Computed values

Crystal  Case  Method  Remark  Result
a free-standing (111) film of 2 cation layers cut from non-polar orthorhombic (Pbcn) HfO2  indexed on a 4.9 × 5.7 × 5.2 Å cell, bare  HSE06 on r2SCAN+rVV10 geometries  this method missed its lab check; the k-mesh can miss a band edge  average bulk-referenced IP of the two surfaces 8.19 eV
freestanding (100)-oriented ZrO2 thin film 6 cation layers thick, cut from the ferroelectric orthorhombic Pca2_1 phase  polarization along c, NH3 adsorbed on both sides, 1 per side per 26 Å² surface cell  r2SCAN+rVV10  not checked against measurements; sensitive to the arrangement of H; the k-mesh can miss a band edge  IP (average of both sides) 6.00 eV; average electron affinity (EA) of the top and bottom surfaces 2.21 eV; calculated band gap (counting any surface states) 3.80 eV
free-standing (001) slab of monoclinic (P21/c) Hf0.5Zr0.5O2 with 8 cation layers  Hf planes alternating with Zr planes, no capping or adsorbates  r2SCAN+rVV10  the same calculation in HSE06 missed its lab check; the k-mesh can miss a band edge  depth of the bulk valence band maximum below the higher of the two surface vacuum levels 7.75 eV; E_vac − E_VBM(bulk) on the side with the lower vacuum level 7.58 eV